DFT results

LDA run on ZnHgCd4Te6 in P3m1, trigonal (remark: doubtful: it includes the strain energy of another functional's geometry) finished: E_f = -0.29 eV per atom
MACE-MPA-0 (machine-learned potential) run on Zn4Li5 in P-3m1, trigonal finished: E_f = -0.20 eV per atom
SCAN run on KGaTe2 in I4/mcm (remark: doubtful: it includes the strain energy of another functional's geometry) finished: E_f = -0.77 eV per atom
LDA run on TiTa5N6 in Imm2, orthorhombic (remark: doubtful: it includes the strain energy of another functional's geometry) finished: E_f = -1.63 eV per atom
r²SCAN run on WMg2O5 in Cmcm, orthorhombic finished: E_f = -2.66 eV per atom
r2SCAN-L run on AgIr3Ru2 in P4/mmm, tetragonal finished: E_f = 0.09 eV per atom
PET-OMat-S (machine-learned potential) run on Mn3Fe2 in P4/mmm finished: E_f = 0.07 eV per atom
rVV10 run on PbSe in P63mc, hexagonal finished: E_f = -0.35 eV per atom [measured: PbSe (Fm-3m): formation enthalpy -102.9 kJ/mol (298 K)]
r2SCAN+D3(BJ)-ATM run on ScSr2O3Cl in P4/nmm, tetragonal (remark: doubtful: it includes the strain energy of another functional's geometry) finished: E_f = -3.39 eV per atom
PBEsol run on Zn2Mg4GeO8 in I4/mmm, tetragonal finished: E_f = -2.22 eV per atom
RPA@r2SCAN run on Mg3BN3 in P4/mmm, tetragonal finished: E_f = -0.97 eV per atom
MACE-MPA-0 (machine-learned potential) run on KNaLiSb in R3m finished: E_f = -0.45 eV per atom